Formula, Symmetry, System, Functional, Remark, Result
potassium tetrafluoromanganate(III) (KMnF4), #14, "(010) surface, 7.7 Å thick film", BEEF-vdW, -, calculated bandgap 1.73 eV
cesium silver iron chloride (Cs2AgFeCl6), #225, "(110) surface, 14.3 Å thick film", DFT-r2SCAN, not the ground state, maximum spin magnetic moment on a single atom 4.021 Bohr magnetons
V2Se3, -, "neutral Se vacancy defect (Va_{Se}) (site 3 of 3) in a sheet, supercell of 30 atoms", r²SCAN+SOC, -, electron work function 5.01 eV
Ca2CuFeO3Se, #129, -, DFT-r2SCAN, -, lowest Γ-point phonon frequency excluding acoustic modes (imaginary reported as negative) 26.86 cm^-1
Ir2RhPt, P4/mmm, -, HSE12s, -, density of states within about 0.4 eV of the Fermi energy 1.003 states/eV per atom
La2RhSn4, #38, -, r²SCAN+rVV10, -, ΔE_f -0.82 eV atom⁻¹
zirconium titanate (ZrTiO4), #12, -, DFT-r2SCAN, -, min. internuclear distance 1.885 Å
PtPdZn4, -, "slab cut parallel to the (100) plane, thickness: approx. 8 Å, indexing: ordered cell, substitution: Ag for outermost Zn", DFT-r2SCAN, -, density of states within about 0.2 eV of the Fermi energy 0.275 states/eV per atom